wurtzite AlN, (S_N + V_Al) complex, charge -1, spin 1/2, about C1 symmetry, nucleus: N with 3 Al at 1.87 to 1.89 Å, with the most spin
functional: r2SCAN on HSE06 geometries
¹⁴N quadrupole coupling constant e²qQ/h: 5.22 MHz
∫(ρ↑ − ρ↓) dV over the atom's Voronoi cell: 0.795 electrons

clean aluminum (111) surface, ordered monolayer of the phosphonic acid C6H7O3P (R-PO(OH)2 → RPO3H* + ½ H2, R = phenyl), packing density 3.63 molecules/nm², 1 per supercell
functional: optB88-vdW on rev-vdW-DF2 geometries
remark: not checked against measurements; a thicker slab binds a little more weakly
average reaction energy per adsorbate (uncoated surface and gas as reference, negative = favourable): -3.14 eV